DFT results

Calculations on tetragonal Ge2SnTiO6 (#123) with AM05 yield a wavenumber of the lowest-lying optical phonon at the Brillouin zone centre (negative if imaginary) of -246.4 1/cm.

Calculations on B2NP (P-6m2) with r2SCAN+rVV10 yield a wavenumber of the lowest-lying optical phonon at the Brillouin zone centre (negative if imaginary) of -202.7 1/cm.

With PBE+D3, we obtain for Nowotny–Juza LiZnN ((110) biaxial strain, ε = +1.6%) a wavenumber of the lowest-lying optical phonon at the Brillouin zone centre (negative if imaginary) of 299.8 1/cm.

With PET-OMat-S (machine-learned potential), we obtain for RuNiSi2 (P21) (+0.8% biaxial strain in the (100) plane) a wavenumber of the lowest-lying optical phonon at the Brillouin zone centre (negative if imaginary) of 128.8 1/cm.

With SevenNet-0 (machine-learned potential), we obtain for rhombohedral IrCo3GeSi3 (#146) a wavenumber of the lowest-lying optical phonon at the Brillouin zone centre (negative if imaginary) of 109.8 1/cm.

With PBE+D3(BJ), we obtain for Ca2NF (P-3m1) a wavenumber of the lowest-lying optical phonon at the Brillouin zone centre (negative if imaginary) of 20.21 1/cm.

With PBEsol, we obtain for cubic Al2Au (#225) (at the lattice parameters of Al2Cu) a wavenumber of the lowest-lying optical phonon at the Brillouin zone centre (negative if imaginary) of 298.7 1/cm.

Calculations on tetragonal ordered LiZn0.5Cd0.5P (#115) (+2% [100] uniaxial strain, lateral dimensions fixed) with PBE yield a wavenumber of the lowest-lying optical phonon at the Brillouin zone centre (negative if imaginary) of 81.56 1/cm.

Calculations on cubic Cr2CoTl (#225) with SevenNet-l3i5 (machine-learned potential) yield a wavenumber of the lowest-lying optical phonon at the Brillouin zone centre (negative if imaginary) of -73.31 1/cm.

With PBE, we obtain for B2 W0.5Mo0.5 (#221) ((001) biaxial strain, ε = -0.75%) a wavenumber of the lowest-lying optical phonon at the Brillouin zone centre (negative if imaginary) of 185.8 1/cm.

With PBEsol, we obtain for tetragonal ordered Mg0.5Cd0.5S (#122) a wavenumber of the lowest-lying optical phonon at the Brillouin zone centre (negative if imaginary) of 63.18 1/cm, an ε_∞ (isotropic average) of 5.009, a mean long-wavelength refractive index of 2.238 and a birefringence (n_e − n_o) of 0.003.

With GFN1-xTB (tight binding), we obtain for tetragonal ordered Sn0.75Ge0.25 (#115) ((001) biaxial strain, ε = -1.6%) a wavenumber of the lowest-lying optical phonon at the Brillouin zone centre (negative if imaginary) of 15.03 1/cm.